Computed values

Calculations on neutral Inᵢ in monoclinic In₆P₄AsSb (C2) (supercell of 36 atoms) with PBEsol yield a calculated E_gap (HOMO-LUMO) of 0.000 eV.

Calculations on neutral Va_Te (site 3 of 5) in triclinic W₃MoS₃Te₅ (P1) (supercell of 24 atoms) with rVV10 yield a calculated E_gap (HOMO-LUMO) of 0.000 eV.

With HSE06, we obtain for Sn_Sb (site 5 of 5) in monoclinic Ga₇As₂Sb₅ (Cm) (sublattice concentration 1/15) a calculated E_gap (HOMO-LUMO) of 0.000 eV.

With HISS, we obtain for S_Cl in rhombohedral Rb₃LaCl₆ (R3̄) (sublattice concentration 1/18) a calculated E_gap (HOMO-LUMO) of 2.769 eV, a total spin moment m_s of the cell of 1 Bohr magnetons and a maximum site-projected spin moment of 0.791 Bohr magnetons.